## Ba2AsTaO6 (Fm-3m)
MACE-MPA-0 (machine-learned potential) results
heat of formation: -2.6 eV/atom

## MoTa2VC3 (R3m)
GGA-PBEsol results
heat of formation: -0.5 eV/atom

## Hf2ZrSSe5 (Cm)
LAK results
remark: doubtful: it includes the strain energy of another functional's geometry
heat of formation: -1.5 eV/atom

## Ga3AlNSb3 (Pm)
PET-MAD-S 1.6 (machine-learned potential) results
heat of formation: -0.1 eV/atom

## SnPbSi (Imm2)
OFR2 results
remark: doubtful: it includes the strain energy of another functional's geometry
heat of formation: 0.3 eV/atom

## Ta2AuAl (Cmm2)
rev-vdW-DF2 results
remark: doubtful: it includes the strain energy of another functional's geometry
heat of formation: -0.2 eV/atom

## TiZrSe3Te (P3m1)
HSE results
remark: doubtful: it includes the strain energy of another functional's geometry
heat of formation: -1.3 eV/atom

## Pb4SSe2Te (Cmmm)
r²SCAN results
heat of formation: -0.6 eV/atom

## SrSnS2 (P4/mmm)
GGA-PBEsol results
heat of formation: -1.3 eV/atom

## NaLiH2S2 (C2)
MS-PBEl results
heat of formation: -0.8 eV/atom

## Sn2Zn4SeTe5 (P3m1)
LDA results
remark: doubtful: it includes the strain energy of another functional's geometry
heat of formation: -0.2 eV/atom

## SnGeC4 (P3m1)
r²SCAN results
heat of formation: 1.1 eV/atom

## Pt2CuAl (I4/mmm)
optPBE-vdW results
heat of formation: -0.7 eV/atom

## K3NbO4 (Imm2)
MACE-MPA-0 (machine-learned potential) results
heat of formation: -2.2 eV/atom

## Zn3CdSe4 (P-43m)
SCAN+rVV10 results
remark: doubtful: it includes the strain energy of another functional's geometry
heat of formation: -0.7 eV/atom

## Lu2SbTe (R3m)
HSE results
heat of formation: -1.3 eV/atom